Computed values

SiO2(101) (α-cristobalite, 4.9 single silanols/nm²), band of the O-H stretch of OH bonded to Si (one mode per cell) at the reacting site before the step In-O-H* + HfCl4 → In-O-HfCl3* + HCl (earlier: InMe3 binds at O-H and loses Me as CH4, then H2O replaces the grafted group's Me with OH, releasing CH4 (twice)), computational cell 1.6 nm² in area by GGA-PBEsol -> mean length of the bonds involved in the stretch 0.978 Å